Calculated properties

monoclinic ZrO2(-111) hydroxylated to 4.5 bridged OH groups/nm², C atom (in C2H5S; bonded to 2 H, C and S) of the adsorbed product of the step OH* + EtSH → SEt* + H2O, coverage 0.75 per nm² by PBEsol ΔSCF on r²SCAN+rVV10 geometries (remark: its lab check passed, but had no case like this; the product may have lower forms) → core-level C 1s binding energy (from the vacuum level of the adsorbate-free surface, calibrated to one measured line) 289.37 eV
dried a-SiO2 with strained, exposed Si atoms and 1.4 free OH groups per nm², C atom (in C3H9HfO3; bonded to 3 H and O; C-O 1.45 Å) of reacted Hf(OMe)4 (split into C3H9HfO3 (on O and Si) and CH3O (on Si)), coverage 0.69 per nm² by HSE06 ΔSCF on r²SCAN+rVV10 geometries (remark: its lab check passed, but had no case like this; one small patch, and a learned potential made the glass; the surface is metastable, as it has a lower form; other products may be lower) → core-level C 1s binding energy (from the vacuum level of the adsorbate-free surface, calibrated to one measured line) 292.84 eV
chlorine-passivated Si(100)-2×1 surface with a single Cl on every dimer atom, C atom (in C2H5; bonded to 2 H and C, and to Si of the surface) of reacted GaEt3 (split into C4H10ClGa (with Cl from the slab, with no bond to the surface) and C2H5 (on Si)), coverage 0.85 per nm² by HSE06 ΔSCF on r²SCAN+rVV10 geometries (remark: its lab check passed, but had no case like this; other products may be lower) → core-level C 1s binding energy (from the vacuum level of the adsorbate-free surface, calibrated to one measured line) 289.24 eV
pristine ruthenium (0001) substrate, C atom (bonded to 3 H and N) of intact adsorbed MeNH2, coverage 0.99 per nm² by r²SCAN ΔSCF on r²SCAN+rVV10 geometries (remark: its lab check passed, but had no case like this) → core-level C 1s binding energy (from the Fermi level, calibrated to one measured line) 285.70 eV
clean (010) face of orthorhombic NiSi (Pnma, shortest axis b), C atom (in C3H5O; bonded to 2 H and 2 C) of reacted EtCOOH (split into C3H5O (on Ni and Si) and OH (on Si)), coverage 0.89 per nm² by r²SCAN ΔSCF on r²SCAN+rVV10 geometries (remark: its lab check passed, but had no case like this; the thin slab distorts; the surface is metastable, as it has a lower form; other products may be lower) → core-level C 1s binding energy (from the Fermi level, calibrated to one measured line) 284.32 eV
pristine molybdenum (110) substrate, C atom (bonded to 2 C, and to 3 Mo of the surface; one of 2 alike) of intact adsorbed 3-hexyne, coverage 0.89 per nm² by r²SCAN ΔSCF on r²SCAN+rVV10 geometries (remark: its lab check passed, but had no case like this) → core-level C 1s binding energy (from the Fermi level, calibrated to one measured line) 283.84 eV
amorphous HfO2 with a surface OH density of 6.7 nm⁻², C atom (bonded to 3 H and S) of intact adsorbed MeSH, coverage 0.84 per nm² by PBEsol ΔSCF on r²SCAN+rVV10 geometries (remark: its lab check passed, but had no case like this; one small patch, and a learned potential made the glass) → core-level C 1s binding energy (from the vacuum level of the adsorbate-free surface, calibrated to one measured line) 290.28 eV
β-Si3N4(0001) (6.0 NH2/nm², 6.0 NH/nm²), C atom (bonded to 3 H and Zn; one of 2 alike) of intact adsorbed ZnMe2, coverage 0.67 per nm² by r²SCAN ΔSCF on r²SCAN+rVV10 geometries (remark: its lab check passed, but had no case like this) → core-level C 1s binding energy (from the vacuum level of the adsorbate-free surface, calibrated to one measured line) 287.20 eV
gaseous trimethylsilane (SiHMe3), C atom (bonded to 3 H and Si; one of 3 alike), isolated molecule by r²SCAN ΔSCF on r²SCAN+rVV10 geometries → core-level C 1s binding energy (from the vacuum level, calibrated to one measured line) 289.92 eV, core-level C 1s binding-energy shift (relative to C bonded to 4 H in gaseous CH4) -0.92 eV, initial-state part of the C 1s shift (relative to C bonded to 4 H in gaseous CH4) -0.11 eV, final-state (screening) part of the C 1s shift (relative to C bonded to 4 H in gaseous CH4) -0.81 eV
gaseous trimethyl(trimethylphosphine)gold (AuMe3(PMe3)), C atom (bonded to 3 H and Au; one of 3 alike), isolated molecule by r²SCAN ΔSCF on r²SCAN+rVV10 geometries (remark: its lab check passed, but lacked some of these elements) → core-level C 1s binding energy (from the vacuum level, calibrated to one measured line) 288.63 eV, core-level C 1s binding-energy shift (relative to C bonded to 4 H in gaseous CH4) -2.21 eV, initial-state part of the C 1s shift (relative to C bonded to 4 H in gaseous CH4) -0.55 eV, final-state (screening) part of the C 1s shift (relative to C bonded to 4 H in gaseous CH4) -1.66 eV
bare TiN(100), C atom (bonded to 3 H and N; one of 4 alike) of intact adsorbed SiMe2(NMe2)2, coverage 0.86 per nm² by RPBE ΔSCF on r²SCAN+rVV10 geometries (remark: its lab check passed, but had no case like this; the hole is probably overscreened in this small cell) → core-level C 1s binding energy (from the Fermi level, calibrated to one measured line) 287.01 eV
pristine tungsten (110) substrate, C atom (in C6H5CoO; bonded to O and Co, and to 3 W of the surface) of reacted CoCp(CO)2 (split into C6H5CoO (on W) and CO (on W)), coverage 0.88 per nm² by PBEsol ΔSCF on r²SCAN+rVV10 geometries (remark: its lab check passed, but had no case like this; other products may be lower) → core-level C 1s binding energy (from the Fermi level, calibrated to one measured line) 284.60 eV
hydroxylated α-Al2O3(0001) slab carrying 15.3 bridging OH groups per square nanometer of surface, C atom (bonded to 3 H and Al; one of 3 alike) of intact adsorbed AlMe3, coverage 0.73 per nm² by PBEsol ΔSCF on r²SCAN+rVV10 geometries (remark: its lab check passed, but had no case like this) → core-level C 1s binding energy (from the vacuum level of the adsorbate-free surface, calibrated to one measured line) 287.74 eV
bare RuAl(110), C atom (in CO; bonded to O, and to Ru of the surface) of reacted W(CO)6 (split into C4O4W (on Al and Ru) and 2 × CO (on Ru)), coverage 1.00 per nm² by PBEsol ΔSCF on r²SCAN+rVV10 geometries (remark: its lab check passed, but had no case like this; other products may be lower) → core-level C 1s binding energy (from the Fermi level, calibrated to one measured line) 285.67 eV
clean a-InGaZnO4 slab, C atom (bonded to 3 H and O) of intact adsorbed MeOH, coverage 0.86 per nm² by PBEsol ΔSCF on r²SCAN+rVV10 geometries (remark: its lab check passed, but had no case like this; one small patch, and a learned potential made the glass) → core-level C 1s binding energy (from the vacuum level of the adsorbate-free surface, calibrated to one measured line) 292.54 eV
bare CoSi2(111), ending in a Si-Co-Si trilayer, C atom (in CH3; bonded to 3 H, and to Si of the surface) of reacted AlMe2Cl (split into CH3AlCl (on Co and Si) and CH3 (on Si)), coverage 0.91 per nm² by r²SCAN ΔSCF on r²SCAN+rVV10 geometries (remark: its lab check passed, but had no case like this; other products may be lower) → core-level C 1s binding energy (from the Fermi level, calibrated to one measured line) 283.21 eV
hydroxylated wurtzite ZnO(0001) (5.6 bridging OH/nm²), C atom (in C4H10Ga; bonded to 2 H, C and Ga; one of 2 alike) of the adsorbed product of the step O-H* + GaEt3 → O-GaEt2* + C2H6, coverage 0.92 per nm² by r²SCAN ΔSCF on r²SCAN+rVV10 geometries (remark: its lab check passed, but had no case like this; the slab has an unscreened polarization field; the slab's own field lowers the top's lines by roughly 0.2 eV against the substrate's; the product may have lower forms) → core-level C 1s binding energy (from the vacuum level of the adsorbate-free surface, calibrated to one measured line) 287.06 eV
pristine iridium (111) substrate, C atom (bonded to O and Co, and to Ir of the surface) of intact adsorbed CoCp(CO)2, coverage 0.98 per nm² by PBEsol ΔSCF on r²SCAN+rVV10 geometries (remark: its lab check passed, but had no case like this; partly dissociated, with a bond stretched by over 18%; at best metastable, as a reacted form is lower) → core-level C 1s binding energy (from the Fermi level, calibrated to one measured line) 285.92 eV
gaseous (1,3-cyclohexadiene)(methylcyclopentadienyl)iridium (Ir(MeCp)(chd)), C atom (bonded to 3 C and Ir), isolated molecule by PBEsol ΔSCF on r²SCAN+rVV10 geometries (remark: its lab check passed, but lacked some of these elements) → core-level C 1s binding energy (from the vacuum level, calibrated to one measured line) 290.54 eV, core-level C 1s binding-energy shift (relative to C bonded to 4 H in gaseous CH4) -0.30 eV
gaseous bis(N,N'-diisopropylacetamidinato)magnesium (Mg(iPr-amd)2), C atom (bonded to 2 N and C; one of 2 alike), isolated molecule by PBEsol ΔSCF on r²SCAN+rVV10 geometries (remark: its lab check passed, but lacked some of these elements) → core-level C 1s binding energy (from the vacuum level, calibrated to one measured line) 291.61 eV, core-level C 1s binding-energy shift (relative to C bonded to 4 H in gaseous CH4) 0.77 eV
pristine cobalt (0001) substrate, C atom (in C8H10O2Ru; bonded to 2 H, C and Ru; one of 2 alike) of the adsorbed product of the step Ru(dmbd)(CO)3 → Ru(dmbd)(CO)2* + CO* (dmbd = 2,3-dimethylbutadiene), coverage 1.19 per nm² by RPBE ΔSCF on r²SCAN+rVV10 geometries (remark: its lab check passed, but had no case like this; the product may have lower forms) → core-level C 1s binding energy (from the Fermi level, calibrated to one measured line) 283.48 eV